Calculations on a Zr atom occupying an Y lattice site adjacent to a H interstitial defect in bixbyite yttrium(III) oxide (charge -1, spin 1/2, on the Y site with 6 O at a mean 2.28 Å, about C1 symmetry, nucleus: Y with 6 O at 2.25 to 2.35 Å, 3.78 Å from the atom with the most spin) with HSE06 (remark: hardly checked against measurements for such a metal; the isotropic part lacks core polarization) yield a principal ⁸⁹Y hyperfine value (smallest in size) of -1.87 MHz, a principal ⁸⁹Y hyperfine value (middle in size) of -2.25 MHz and a principal ⁸⁹Y hyperfine value (largest in size) of -6.28 MHz.